Computed values

## In<sub>2</sub>Ga<sub>4</sub>NP<sub>4</sub>As (P1, triclinic), ε<sub>biax</sub> = -0.5% in the (100) plane
DD-RSH-CAM results
calculated minimum direct band gap: 1.037 eV

## CdSnS<sub>2</sub> (R-3m, rhombohedral), constrained to the PbSnS<sub>2</sub> lattice
r2SCAN meta-GGA results
mean distance to the closest neighbouring atom: 2.931 Å
⟨d<sub>NN</sub>⟩ (Cd site, 6-fold coordination): 2.883 Å

## MgY<sub>4</sub>Se<sub>7</sub> (Cm, monoclinic)
r2SCAN meta-GGA results
volume: 25 Å^3/atom

## Hf<sub>2</sub>Zr<sub>2</sub>O (P-3m1, trigonal)
SevenNet-l3i5 (machine-learned potential) results
remark: doubtful: the cell is unstable against strain in DFT
isotropic shear modulus μ (Hill approximation): 38.09 GPa
polycrystalline Young's modulus (Hill): 105.4 GPa
C11: 219.2 GPa
C12: 124.7 GPa
C13: 125.9 GPa
C33: 178.2 GPa

## Sc<sub>4</sub>HfCd (P4/mmm, tetragonal)
GGA-PBEsol results
ρ(300 K): 76 μΩ cm

## ZrGaAl<sub>2</sub> (I4/mmm, tetragonal), at 15 gigapascals
GGA-PBEsol results
remark: without LO-TO splitting
highest optical phonon frequency at Γ: 363 cm^-1

## Sr<sub>3</sub>CaS<sub>2</sub>O<sub>2</sub> (Cmmm, orthorhombic)
GGA-PBEsol results
compression modulus: 65 GPa

## Sn2GeSi5 (P3m1)
r²SCAN-L results
volume: 24 Å^3/atom